First-principles data

We ran PBEsol on the (1 0 0) CsHgNaTe2 surface in #119 (7.1 Å thin film) and found that its CBM depth below vacuum is 3.47 eV. When Ag3Mg2RhSc2 in #139 is calculated with LDA, the formation energy is -0.43 eV atom⁻¹. When KInIBr2 in P1 is calculated with PET-OMAD-S+D3(BJ) (machine-learned potential), the aggregate shear-wave velocity VS is 0.921 km/s and the Debye temperature (elastic) is 94.97 K. When the (1 1 0) ordered Hf0.4Zr0.4Ti0.2N surface in #107 (6.7 Å thin film) is calculated with r²SCAN, the DOS near EF (about ±0.2 eV) is 0.359 states/eV per atom. When a Ti-on-Nb substitution (TiNb) (site 2 of 2) in niobium(IV) selenide (NbSe2) in #194 (doped with 25% titanium) is calculated with TPSS, the DOS near EF (about ±0.4 eV) is 0.605 states/eV per atom. When a thin (110)-oriented layer of nickel monoselenide (NiSe) (approx. thickness 9 Å, Te instead of the outermost Se) is calculated with r²SCAN, the DOS near EF (about ±0.2 eV) is 0.884 states/eV per atom. We ran PBEsol on Co2Ni2Pt in #139 and found that its atomic volume is 11.5 Å3/atom. We ran r²SCAN on the (0 1 0) AuInSr surface in #62 (9.5 Å thin film) and found that its surface formation energy is 0.77 J m-2. When CuMg5O6 in #12 is calculated with HSE06, the theoretical electronic gap between occupied and empty levels is 3.403 eV and the max. atomic spin moment ms is 0.758 Bohr magnetons. We ran PBEsol on the (0 0 1) Cu4Ni4Rh surface in #139 (7.0 Å thin film) and found that its surface formation energy is 2.31 J m-2. When a neutral In interstitial in Hf4InGa in P4/mcc (24-atom cell, from the pure elements) is calculated with OFR2 (remark: doubtful: it includes the strain energy of another functional's geometry), the E_f is 2.81 eV. When AlBiS2 in R-3m is calculated with PBEsol, the atomic volume is 21.6 Å3/atom. When a Na-on-Ca substitution (NaCa) (8-fold site) in Ca2GaIr2Si in #99 (substituted fraction x = 1/8) is calculated with HSE06, the DOS near EF (about ±0.4 eV) is 0.298 states/eV per atom. We ran SOGGA on a Bi-on-Ta substitution (Bi_Ta) (site 3 of 3) in N7Nb2Ta3V2 in #156 (doped with 16.7% bismuth) (remark: doubtful) and found that its net magnetic moment of the simulation cell (spin only) is 0.161 Bohr magnetons and its max. atomic spin moment ms is 0.036 Bohr magnetons. When the (001) surface of Pt2Ni in I4/mmm (16.5 Å film) is calculated with rVV10, the surface formation energy is 1.93 J m-2. We ran PBEsol on the (11-20) ordered Rb0.5K0.5ZnP surface in #164 (4.0 Å thin film) and found that its theoretical energy gap is 1.43 eV.